Relaxed structures from a DFT study of ZnMe2 adsorbed on bare monoclinic HfO2(-111)

They can include metastable forms and reference structures, such as a clean host or a free molecule. Learned potentials proposed many of the starting structures, and made any amorphous part.

A slab (C2H6Hf36O72Zn), relaxed in r2SCAN+rVV10 with the first 36 atoms held:
117
Lattice="11.8704 0 0 -4.9449 11.0328 0 0 0 30" pbc="T T F"
O 7.925 3.174 5
O 2.319 6.852 5
O -3.286 10.529 5
O 10.59 0.415 5.448
O 4.985 4.093 5.448
O -0.62 7.771 5.448
O 4.385 0.5 5.553
O -1.22 4.177 5.553
O 5.045 7.855 5.553
O 8.164 0.628 5.949
Hf 9.442 2.306 5.904
O 2.559 4.306 5.949
Hf 3.837 5.984 5.904
O -3.046 7.983 5.949
Hf -1.768 9.662 5.904
O 1.771 1.988 6.135
O 8.036 5.665 6.135
O 2.431 9.343 6.135
Hf 3.791 2.556 6.16
Hf -1.815 6.234 6.16
Hf 4.451 9.911 6.16
Hf 6.25 0.095 6.445
Hf 0.579 0.316 6.425
Hf 0.645 3.773 6.445
Hf 6.844 3.994 6.425
Hf 6.91 7.45 6.445
Hf 1.239 7.671 6.425
O 5.826 2.099 6.943
O 0.221 5.776 6.943
O 6.486 9.454 6.943
O -0.571 2.208 7.154
O 5.695 5.886 7.154
O 0.089 9.564 7.154
O 8.513 3.061 7.492
O 2.908 6.738 7.492
O -2.697 10.416 7.492
O 3.739 2.89 8.127
O -1.87 6.573 8.131
O 4.398 10.247 8.131
O 6.636 0.184 8.498
O 1.031 3.856 8.495
O 7.301 7.54 8.5
O 0.228 0.259 8.735
O 6.49 3.939 8.73
O 0.883 7.625 8.738
Hf 5.49 2.025 9.03
Hf -0.123 5.706 9.036
Hf 6.148 9.377 9.031
O 4.212 0.432 9.197
O -1.39 4.105 9.19
O 4.876 7.786 9.19
Hf -0.286 2.238 9.269
Hf 5.981 5.918 9.272
Hf 0.368 9.606 9.302
Hf 8.541 3.538 9.498
Hf 2.933 7.217 9.49
Hf -2.666 10.891 9.502
O 9.644 1.667 9.571
O 4.04 5.35 9.571
O -1.569 9.027 9.59
Hf 8.373 0.082 9.737
Hf 2.767 3.76 9.728
Hf -2.831 7.423 9.752
O 1.767 1.833 10.04
O 8.025 5.511 10.04
O 2.422 9.196 10.04
O 7.22 1.917 10.279
O 1.621 5.604 10.26
O -3.985 9.278 10.288
O 4.523 2.891 10.637
O -1.102 6.542 10.649
O 5.174 10.234 10.643
O -0.262 2.713 11.275
O 6.003 6.401 11.278
O 0.403 10.108 11.308
O 8.83 3.556 11.611
O 3.229 7.255 11.609
O -2.364 10.934 11.657
O 8.034 0.004 11.829
O 2.422 3.7 11.802
O -3.19 7.341 11.838
Hf 1.407 1.792 12.327
Hf 7.618 2.003 12.328
Hf 7.678 5.459 12.344
Hf 1.998 5.685 12.311
Hf 2.079 9.12 12.292
Hf -3.601 9.354 12.322
O 0.876 7.461 12.549
O 0.222 0.11 12.614
Hf 4.466 3.27 12.596
O 6.489 3.791 12.613
Hf -1.137 6.868 12.647
Hf 5.126 10.577 12.611
O 0.101 5.128 12.816
O 6.364 8.831 12.843
O 5.712 1.482 12.893
Hf -1.188 3.461 12.87
Hf 5.08 7.155 12.867
Hf -0.546 10.921 12.939
O 9.475 1.595 13.226
O 3.869 5.286 13.213
O -1.712 8.897 13.163
O 3.269 1.762 13.272
O -2.345 5.319 13.324
O 3.93 9.037 13.31
O 0.33 2.589 13.768
O 6.591 6.274 13.77
O 1 9.869 13.784
Zn -0.48 9.018 15.004
H -0.889 6.358 15.103
H 2.68 0.087 15.35
H 4.31 0.76 15.372
H 0.77 6.82 15.471
C -1.209 10.865 15.483
C -0.27 7.148 15.554
H -0.544 7.088 16.612
H -1.107 10.643 16.554

A slab (C2H6Hf36O72Zn), relaxed in r2SCAN+rVV10 with the first 36 atoms held:
117
Lattice="11.8704 0 0 -4.9449 11.0328 0 0 0 30" pbc="T T F"
O 7.925 3.174 5
O 2.319 6.852 5
O -3.286 10.529 5
O 10.59 0.415 5.448
O 4.985 4.093 5.448
O -0.62 7.771 5.448
O 4.385 0.5 5.553
O -1.22 4.177 5.553
O 5.045 7.855 5.553
O 8.164 0.628 5.949
Hf 9.442 2.306 5.904
O 2.559 4.306 5.949
Hf 3.837 5.984 5.904
O -3.046 7.983 5.949
Hf -1.768 9.662 5.904
O 1.771 1.988 6.135
O 8.036 5.665 6.135
O 2.431 9.343 6.135
Hf 3.791 2.556 6.16
Hf -1.815 6.234 6.16
Hf 4.451 9.911 6.16
Hf 6.25 0.095 6.445
Hf 0.579 0.316 6.425
Hf 0.645 3.773 6.445
Hf 6.844 3.994 6.425
Hf 6.91 7.45 6.445
Hf 1.239 7.671 6.425
O 5.826 2.099 6.943
O 0.221 5.776 6.943
O 6.486 9.454 6.943
O -0.571 2.208 7.154
O 5.695 5.886 7.154
O 0.089 9.564 7.154
O 8.513 3.061 7.492
O 2.908 6.738 7.492
O -2.697 10.416 7.492
O 3.738 2.889 8.127
O -1.87 6.573 8.131
O 4.398 10.247 8.131
O 6.636 0.183 8.498
O 1.03 3.856 8.495
O 7.301 7.54 8.5
O 0.228 0.259 8.735
O 6.49 3.939 8.73
O 0.883 7.625 8.737
Hf 5.49 2.024 9.03
Hf -0.123 5.706 9.036
Hf 6.148 9.377 9.031
O 4.212 0.432 9.197
O -1.391 4.104 9.191
O 4.876 7.786 9.19
Hf -0.286 2.238 9.269
Hf 5.981 5.918 9.272
Hf 0.368 9.606 9.303
Hf 8.541 3.538 9.498
Hf 2.933 7.217 9.49
Hf -2.666 10.891 9.502
O 9.644 1.667 9.571
O 4.04 5.349 9.57
O -1.57 9.027 9.59
Hf 8.373 0.082 9.737
Hf 2.767 3.76 9.728
Hf -2.831 7.423 9.752
O 1.766 1.833 10.04
O 8.024 5.511 10.04
O 2.422 9.196 10.04
O 7.22 1.916 10.279
O 1.62 5.604 10.26
O -3.985 9.278 10.288
O 4.522 2.89 10.636
O -1.102 6.543 10.649
O 5.174 10.234 10.643
O -0.262 2.713 11.275
O 6.002 6.4 11.278
O 0.403 10.107 11.309
O 8.83 3.555 11.61
O 3.228 7.254 11.609
O -2.365 10.934 11.657
O 8.034 0.004 11.829
O 2.422 3.7 11.802
O -3.191 7.34 11.838
Hf 1.406 1.792 12.328
Hf 7.617 2.003 12.328
Hf 7.677 5.459 12.344
Hf 1.998 5.685 12.311
Hf 2.078 9.12 12.292
Hf -3.601 9.354 12.321
O 0.221 0.109 12.615
Hf 4.465 3.27 12.595
O 6.488 3.791 12.613
Hf -1.138 6.866 12.647
O 0.876 7.46 12.552
Hf 5.125 10.576 12.612
O 0.101 5.127 12.816
O 6.364 8.83 12.842
O 5.712 1.482 12.893
Hf -1.189 3.461 12.87
Hf 5.08 7.155 12.867
Hf -0.548 10.922 12.941
O 9.474 1.595 13.226
O 3.868 5.286 13.213
O -1.713 8.895 13.162
O 3.269 1.762 13.272
O -2.345 5.318 13.324
O 3.929 9.037 13.311
O 0.33 2.589 13.768
O 6.591 6.274 13.77
O 1 9.87 13.784
Zn -0.479 9.016 14.998
H -0.897 6.357 15.111
H 2.678 0.091 15.339
H 4.31 0.76 15.365
H 0.758 6.817 15.498
C -1.212 10.866 15.471
C -0.281 7.148 15.564
H -1.11 10.639 16.541
H -0.571 7.101 16.617

A slab (C2H6Hf36O72Zn), relaxed in r2SCAN+rVV10 with the first 36 atoms held:
117
Lattice="11.8704 0 0 -4.9449 11.0328 0 0 0 30" pbc="T T F"
O 7.925 3.174 5
O 2.319 6.852 5
O -3.286 10.529 5
O 10.59 0.415 5.448
O 4.985 4.093 5.448
O -0.62 7.771 5.448
O 4.385 0.5 5.553
O -1.22 4.177 5.553
O 5.045 7.855 5.553
O 8.164 0.628 5.949
Hf 9.442 2.306 5.904
O 2.559 4.306 5.949
Hf 3.837 5.984 5.904
O -3.046 7.983 5.949
Hf -1.768 9.662 5.904
O 1.771 1.988 6.135
O 8.036 5.665 6.135
O 2.431 9.343 6.135
Hf 3.791 2.556 6.16
Hf -1.815 6.234 6.16
Hf 4.451 9.911 6.16
Hf 6.25 0.095 6.445
Hf 0.579 0.316 6.425
Hf 0.645 3.773 6.445
Hf 6.844 3.994 6.425
Hf 6.91 7.45 6.445
Hf 1.239 7.671 6.425
O 5.826 2.099 6.943
O 0.221 5.776 6.943
O 6.486 9.454 6.943
O -0.571 2.208 7.154
O 5.695 5.886 7.154
O 0.089 9.564 7.154
O 8.513 3.061 7.492
O 2.908 6.738 7.492
O -2.697 10.416 7.492
O 3.738 2.889 8.127
O -1.87 6.573 8.131
O 4.398 10.247 8.131
O 6.636 0.183 8.498
O 1.03 3.856 8.495
O 7.301 7.539 8.5
O 0.228 0.259 8.735
O 6.49 3.939 8.73
O 0.883 7.625 8.737
Hf 5.49 2.024 9.03
Hf -0.123 5.706 9.036
Hf 6.148 9.377 9.031
O 4.212 0.432 9.197
O -1.391 4.104 9.191
O 4.876 7.786 9.19
Hf -0.286 2.237 9.269
Hf 5.981 5.918 9.272
Hf 0.367 9.606 9.302
Hf 8.541 3.538 9.498
Hf 2.933 7.217 9.49
Hf -2.666 10.891 9.502
O 9.644 1.667 9.571
O 4.04 5.349 9.571
O -1.57 9.027 9.59
Hf 8.373 0.081 9.737
Hf 2.767 3.759 9.728
Hf -2.831 7.423 9.752
O 1.766 1.833 10.039
O 8.024 5.51 10.041
O 2.422 9.196 10.04
O 7.22 1.916 10.28
O 1.621 5.604 10.26
O -3.985 9.278 10.288
O 4.523 2.89 10.637
O -1.102 6.542 10.649
O 5.174 10.234 10.643
O -0.262 2.712 11.275
O 6.002 6.4 11.278
O 0.402 10.108 11.309
O 8.83 3.555 11.611
O 3.228 7.254 11.609
O -2.365 10.934 11.657
O 8.034 0.003 11.829
O 2.422 3.7 11.802
O -3.19 7.341 11.838
Hf 1.407 1.791 12.328
Hf 7.617 2.002 12.329
Hf 7.678 5.459 12.344
Hf 1.998 5.685 12.311
Hf 2.079 9.12 12.293
Hf -3.601 9.354 12.322
O 0.221 0.109 12.614
Hf 4.465 3.269 12.596
O 6.489 3.79 12.614
Hf -1.138 6.867 12.647
O 0.876 7.46 12.55
Hf 5.125 10.576 12.611
O 0.101 5.128 12.815
O 6.364 8.83 12.843
O 5.712 1.482 12.893
Hf -1.189 3.461 12.87
Hf 5.08 7.155 12.867
Hf -0.547 10.92 12.94
O 9.475 1.595 13.226
O 3.869 5.286 13.212
O -1.713 8.897 13.164
O 3.269 1.761 13.272
O -2.345 5.318 13.324
O 3.929 9.037 13.311
O 0.33 2.589 13.768
O 6.591 6.274 13.77
O 0.999 9.868 13.784
Zn -0.483 9.017 15.005
H -0.892 6.356 15.102
H 2.682 0.089 15.353
H 4.313 0.759 15.371
H 0.762 6.819 15.487
C -1.207 10.866 15.483
C -0.278 7.146 15.559
H -0.564 7.089 16.613
H -1.102 10.643 16.554

A slab (C2H6Hf36O72Zn), relaxed in r2SCAN+rVV10 with the first 36 atoms held:
117
Lattice="11.8704 0 0 -4.9449 11.0328 0 0 0 30" pbc="T T F"
O 7.925 3.174 5
O 2.319 6.852 5
O -3.286 10.529 5
O 10.59 0.415 5.448
O 4.985 4.093 5.448
O -0.62 7.771 5.448
O 4.385 0.5 5.553
O -1.22 4.177 5.553
O 5.045 7.855 5.553
O 8.164 0.628 5.949
Hf 9.442 2.306 5.904
O 2.559 4.306 5.949
Hf 3.837 5.984 5.904
O -3.046 7.983 5.949
Hf -1.768 9.662 5.904
O 1.771 1.988 6.135
O 8.036 5.665 6.135
O 2.431 9.343 6.135
Hf 3.791 2.556 6.16
Hf -1.815 6.234 6.16
Hf 4.451 9.911 6.16
Hf 6.25 0.095 6.445
Hf 0.579 0.316 6.425
Hf 0.645 3.773 6.445
Hf 6.844 3.994 6.425
Hf 6.91 7.45 6.445
Hf 1.239 7.671 6.425
O 5.826 2.099 6.943
O 0.221 5.776 6.943
O 6.486 9.454 6.943
O -0.571 2.208 7.154
O 5.695 5.886 7.154
O 0.089 9.564 7.154
O 8.513 3.061 7.492
O 2.908 6.738 7.492
O -2.697 10.416 7.492
O 3.736 2.906 8.134
O -1.865 6.569 8.127
O 4.401 10.263 8.13
O 6.637 0.188 8.5
O 1.036 3.857 8.501
O 7.301 7.534 8.492
O 0.226 0.269 8.736
O 6.495 3.943 8.738
O 0.885 7.617 8.733
Hf -0.111 5.695 9.03
Hf 6.146 9.381 9.03
Hf 5.472 2.035 9.061
O 4.209 0.428 9.179
O -1.396 4.11 9.193
O 4.872 7.789 9.164
Hf -0.281 2.25 9.276
Hf 5.973 5.921 9.268
Hf 0.378 9.603 9.267
Hf 8.54 3.521 9.493
Hf 2.935 7.225 9.491
Hf -2.672 10.898 9.499
O 9.648 1.674 9.587
O 4.048 5.357 9.598
O -1.565 9.027 9.57
Hf 8.367 0.082 9.743
Hf -2.829 7.447 9.722
Hf 2.795 3.743 9.773
O 8.036 5.511 10.04
O 2.422 9.203 10.026
O 1.754 1.842 10.058
O 7.228 1.92 10.292
O 1.624 5.593 10.277
O -3.994 9.271 10.271
O -1.087 6.562 10.635
O 5.168 10.22 10.649
O 4.489 2.854 10.664
O -0.256 2.759 11.283
O 6.049 6.48 11.264
O 0.407 10.097 11.27
O 8.816 3.592 11.643
O 3.236 7.284 11.595
O -2.383 10.904 11.597
O 8.021 0.009 11.834
O -3.176 7.363 11.814
O 2.435 3.687 11.886
Hf 7.74 5.455 12.24
Hf 1.407 1.775 12.335
Hf 1.995 5.71 12.316
Hf 2.077 9.16 12.336
Hf -3.599 9.356 12.325
Hf 7.606 2.005 12.356
O 6.434 3.823 12.454
O 0.218 0.104 12.6
Hf -1.128 6.924 12.601
O 0.883 7.489 12.595
Hf 5.133 10.577 12.613
Hf 4.419 3.226 12.745
Hf 5.053 7.154 12.836
O 5.703 1.488 12.87
Hf -1.175 3.477 12.889
O 0.1 5.171 12.876
O 6.389 8.801 12.912
Hf -0.527 10.833 12.863
O 9.528 1.564 13.151
O 3.843 5.388 13.192
O -1.733 8.956 13.217
O 3.24 1.609 13.305
O -2.329 5.405 13.282
O 3.938 9.033 13.315
O 0.334 2.591 13.775
O 6.538 6.105 13.789
O 0.992 9.956 13.766
Zn 6.451 4.239 14.636
H 3.588 3.524 14.943
H 8.227 2.321 15.196
C 4.646 3.5 15.246
H 9.018 3.911 15.186
C 8.078 3.388 15.387
H 4.813 2.531 15.722
H 4.644 4.255 16.045
H 7.921 3.454 16.469
